{"formula": "In2TeSe", "sg": "Cm, monoclinic", "case": "two-dimensional crystal, 1L", "xc": "PBE+D3(BJ)", "electron band mass [m0]": 0.17}
{"formula": "Zr2Hf2Ba4S11O", "sg": "I4/mmm, tetragonal", "xc": "AM05", "electron band mass [m0]": 0.24}
{"formula": "SnZnO3", "sg": "R32, rhombohedral", "xc": "GGA-PBE", "electron band mass [m0]": 0.17}
{"formula": "Sn3GeS4Se4", "sg": "P3m1, trigonal", "case": "two-dimensional crystal, number of layers: 2", "xc": "LDA", "electron band mass [m0]": 0.34}
{"formula": "Na2LiN3O6", "sg": "Imm2", "xc": "GGA-PBEsol", "electron band mass [m0]": 4.06}
{"formula": "W3S5Se", "sg": "Cm, monoclinic", "case": "two-dimensional crystal, 1L", "xc": "GLLB-SC", "electron band mass [m0]": 0.31}
{"formula": "GaAl2In3N6", "sg": "Cm, monoclinic", "xc": "GGA-PBE", "electron band mass [m0]": 0.14}
{"formula": "SnSi9Ge2", "sg": "Fmm2, orthorhombic", "xc": "r²SCAN", "electron band mass [m0]": 0.20}